Simulation summary

monoclinic CuCd$_2$InSe$_4$ (20$\bar{1}$) (space group Cm, monoclinic) by RPBE → surface energy 0.19 J/m²
triclinic Sr$_2$La$_8$ZrSi$_5$O$_{26}$ (100) (space group P1, triclinic) by r²SCAN → surface energy 0.88 J/m²
rhombohedral AlSiTe (space group R$\bar{3}$m, rhombohedral) by HSE → V/N 28.8 Å3/atom
orthorhombic NdPdSn (space group Pnma, orthorhombic) by r²SCAN → mass density 8.70 g/cm³, ΔE vs. competing phases -75 meV per atom, D(E$_F$) 0.61 per eV per atom
Ni3B (space group Pnma), (110) surface, no spin by DFT-LDA → surface energy 2.89 J/m²
G-phase Ti$_6$Ni$_{16}$Ge$_7$ by r²SCAN → spin polarization P of the electric current (P < 0 for minority spin) 0.00 %, smallest principal plasma frequency 1.99 eV, highest Drude plasma frequency along any direction 1.99 eV, resistivity scaling figure of merit ρ$_0$ × λ 24.5 10⁻¹⁶ Ω m², minimum ρλ over the transport axes 24.5 10⁻¹⁶ Ω m², resistivity–mean free path product along the least favorable axis 24.5 10⁻¹⁶ Ω m²
orthorhombic BaGeN$_2$ (space group Pbca, orthorhombic), Ga on the Ge site by r²SCAN, against HSE06's band edges → deepest defect level measured from the nearest band edge 0.46 eV, acceptor charge transition level referenced to the VBM 0.46 eV, defect capture barrier E$_b$ (classical) 4.42 eV, acceptor-related photoluminescence band maximum ħω_max 2.87 eV
orthorhombic Si$_2$Se (space group Cmcm, orthorhombic) by r²SCAN+rVV10 → enthalpy of formation -0.20 eV atom⁻¹